Relaxed structures from a DFT study of these cases:
- H2 adsorbed on amorphous Al2O3 with 7.2 OH per nm², carrying the product of O-H* + CoCp(CO)2 → O-Co(CO)2* + CpH
- the reaction Co(CO)2* + H2 → Co(CO)(H2)* + CO (with the co-reactant's H-H bond parted) on amorphous Al2O3 with 7.2 OH per nm², carrying the product of O-H* + CoCp(CO)2 → O-Co(CO)2* + CpH
- the reaction Co(CO)2* + H2 → CoH(CO)2* + H* (with that H on an atom that held the fragment) on amorphous Al2O3 with 7.2 OH per nm², carrying the product of O-H* + CoCp(CO)2 → O-Co(CO)2* + CpH

They can include metastable forms and reference structures, such as a clean host or a free molecule. Learned potentials proposed many of the starting structures, and made any amorphous part.

A slab (Al36CCoH15O62), relaxed in r2SCAN+rVV10 with the first 52 atoms held:
115
Lattice="10.3634 0 0 -0.0736 10.699 0 0 0 30" pbc="T T F"
H 0.559 4.656 6
H 9.607 0.713 6.198
H 5.632 10.403 6.731
O 0.467 5.129 6.828
O 9.748 10.666 6.761
H 9.216 6.821 7.071
O 5.081 10.394 7.52
H 5.85 3.325 7.611
H 1.074 0.032 7.696
O 8.667 6.339 7.703
O 9.895 2.857 7.856
O 7.309 9.059 7.923
O 7.394 1.112 8.008
O 5.21 2.731 8.013
O 2.407 3.369 8.13
Al 9.449 4.684 8.081
Al 1.776 5.05 8.104
O 2.843 6.349 8.106
Al 8.641 10.293 8.097
O 1.708 0.529 8.281
Al 1.059 2.227 8.485
Al 5.694 1.061 8.626
O 7.882 4.029 8.639
O 9.609 8.793 8.656
Al 8.473 2.212 8.85
Al 5.698 9.097 8.78
Al 8.071 7.672 8.858
O 3.776 9.044 9.201
Al 3.864 3.176 9.336
O 0.419 4.942 9.326
O 9.387 0.712 9.424
Al 3.141 7.388 9.432
O 4.031 1.361 9.509
O 6.329 7.542 9.528
Al 2.936 10.63 9.5
O 5.972 10.427 9.972
Al 6.879 4.149 10.114
O 0.801 2.328 10.245
O 5.134 4.168 10.174
Al 10.305 8.272 10.16
O 1.593 7.613 10.329
O 9.011 7.104 10.36
O 7.605 2.534 10.503
O 2.728 4.054 10.619
Al 0.226 0.58 10.739
O 4.096 6.629 10.674
Al 0.954 4.024 10.782
O 1.936 10.629 10.955
O 7.274 5.504 11.122
Al 5.875 6.843 11.183
O 9.971 9.604 11.252
Al 4.009 4.947 11.604
Al 8.888 5.932 11.695
Al 5.935 10.141 11.67
O 10.062 4.554 11.961
Al 8.071 1.796 12.063
Al 1.971 7.262 12.077
O 9.817 1.372 12.204
O 6.34 8.416 12.182
O 7.182 0.385 12.46
O 2.468 5.647 12.572
O 5.225 5.954 12.617
O 4.427 10.532 12.584
O 0.253 7.436 12.677
Al 2.548 10.385 12.685
O 4.513 3.548 12.779
Al 10.057 9.141 12.897
O 2.73 8.524 13.051
O 7.611 3.057 13.187
O 2.313 1.409 13.344
O 8.615 5.928 13.508
O 0.871 10.212 13.536
Al 0.412 1.204 13.712
Al 3.484 2.585 13.835
Al 6.004 3.276 13.796
Al 9.697 4.373 13.814
Al 7.029 8.516 13.843
O 8.786 8.634 13.979
Al 5.087 0.111 14.269
Al 2.268 5.349 14.311
Al 5.124 6.125 14.317
O 0.31 2.918 14.352
O 5.027 1.862 14.524
O 0.555 5.534 14.548
Al 9.939 7.049 14.458
H 1.245 3.247 14.686
O 2.629 3.741 14.812
O 6.478 7.14 14.792
O 6.527 9.989 14.76
O 9.401 0.912 14.908
O 6.042 4.694 14.908
O 3.482 6.576 14.885
Al 2.809 8.324 14.906
Al 7.632 5.619 15.077
O 3.7 9.921 15.076
O 0.963 8.064 15.207
O 8.661 4.14 15.327
Al 7.988 10.671 15.576
Al 9.157 2.503 15.834
O 8.837 6.739 15.939
H 0.692 8.541 16
O 7.58 1.58 16.292
H 8.533 7.584 16.329
O 8.429 9.446 16.739
O 2.976 8.448 16.786
H 6.893 1.848 16.905
Co 3.866 10.042 17.019
O 10.11 2.452 17.263
C 4.559 0.87 17.394
H 2.944 7.747 17.436
H 5.135 9.597 17.447
H 0.22 3.228 17.557
H 8.763 9.738 17.589
O 5 1.861 17.781
H 3.727 9.977 18.455

A slab (Al36CCoH15O62), relaxed in r2SCAN+rVV10 with the first 52 atoms held:
115
Lattice="10.3634 0 0 -0.0736 10.699 0 0 0 30" pbc="T T F"
H 0.559 4.656 6
H 9.607 0.713 6.198
H 5.632 10.403 6.731
O 0.467 5.129 6.828
O 9.748 10.666 6.761
H 9.216 6.821 7.071
O 5.081 10.394 7.52
H 5.85 3.325 7.611
H 1.074 0.032 7.696
O 8.667 6.339 7.703
O 9.895 2.857 7.856
O 7.309 9.059 7.923
O 7.394 1.112 8.008
O 5.21 2.731 8.013
O 2.407 3.369 8.13
Al 9.449 4.684 8.081
Al 1.776 5.05 8.104
O 2.843 6.349 8.106
Al 8.641 10.293 8.097
O 1.708 0.529 8.281
Al 1.059 2.227 8.485
Al 5.694 1.061 8.626
O 7.882 4.029 8.639
O 9.609 8.793 8.656
Al 8.473 2.212 8.85
Al 5.698 9.097 8.78
Al 8.071 7.672 8.858
O 3.776 9.044 9.201
Al 3.864 3.176 9.336
O 0.419 4.942 9.326
O 9.387 0.712 9.424
Al 3.141 7.388 9.432
O 4.031 1.361 9.509
O 6.329 7.542 9.528
Al 2.936 10.63 9.5
O 5.972 10.427 9.972
Al 6.879 4.149 10.114
O 0.801 2.328 10.245
O 5.134 4.168 10.174
Al 10.305 8.272 10.16
O 1.593 7.613 10.329
O 9.011 7.104 10.36
O 7.605 2.534 10.503
O 2.728 4.054 10.619
Al 0.226 0.58 10.739
O 4.096 6.629 10.674
Al 0.954 4.024 10.782
O 1.936 10.629 10.955
O 7.274 5.504 11.122
Al 5.875 6.843 11.183
O 9.971 9.604 11.252
Al 4.009 4.947 11.604
Al 8.888 5.931 11.695
Al 5.933 10.14 11.672
O 10.062 4.553 11.96
Al 8.07 1.796 12.063
Al 1.974 7.265 12.078
O 9.814 1.37 12.205
O 6.339 8.417 12.183
O 7.171 0.391 12.466
O 2.469 5.649 12.571
O 5.226 5.954 12.616
O 4.425 10.524 12.594
O 0.258 7.439 12.678
Al 2.545 10.387 12.684
O 4.513 3.55 12.777
Al 10.057 9.142 12.897
O 2.735 8.525 13.057
O 7.615 3.063 13.183
O 2.312 1.41 13.339
O 8.616 5.928 13.507
O 0.872 10.213 13.534
Al 0.41 1.202 13.716
Al 3.485 2.583 13.832
Al 6.007 3.278 13.791
Al 9.694 4.369 13.813
Al 7.029 8.513 13.845
O 8.784 8.631 13.973
Al 5.094 0.111 14.273
Al 2.267 5.347 14.309
Al 5.126 6.12 14.315
O 0.31 2.916 14.354
O 5.032 1.861 14.511
O 0.553 5.53 14.545
Al 9.941 7.047 14.454
H 1.246 3.246 14.683
O 2.63 3.738 14.809
O 6.478 7.137 14.794
O 6.528 9.983 14.77
O 9.399 0.912 14.911
O 6.044 4.692 14.907
O 3.485 6.569 14.884
Al 2.809 8.319 14.908
Al 7.634 5.619 15.076
O 3.697 9.933 15.098
O 0.966 8.061 15.2
O 8.66 4.14 15.327
Al 7.988 10.671 15.584
Al 9.152 2.503 15.841
O 8.84 6.742 15.938
H 0.735 8.446 16.053
O 7.577 1.581 16.295
H 8.536 7.589 16.325
O 8.432 9.447 16.747
O 2.971 8.415 16.773
H 6.861 1.852 16.873
Co 3.763 10.084 16.991
C 4.464 0.946 17.232
O 10.103 2.454 17.273
H 3.132 7.673 17.356
H 0.274 3.208 17.52
H 8.871 9.741 17.547
O 4.886 1.97 17.56
H 4.183 9.772 18.395
H 3.313 10.146 18.419
